DFT results

Within revTPSS, a nanosheet of CdSeMoO6 (biaxial strain ε_∥ = +1.5%) is found to have an IP of 8.5 eV.
TiMo2Al (Fm-3m) was studied in MACE-MPA-0 (machine-learned potential), where its frequency of the lowest Γ-point optical mode (negative values denote imaginary frequencies) equals -75.28 cm-1.
Within r2SCAN, WGeSi (C2/m) ((010)-plane biaxial strain: +1.2%) is found to have a calculated bandgap energy of 0.0 eV.
Within BLYP, ordered Si0.5Ge0.5 (P-3m1) ((11-20)-plane biaxial strain: +1.6%) is found to have an elastic strain energy of 5.022 meV per atom and a mean in-plane stress σ_∥ (positive = tensile) of 2.174 GPa.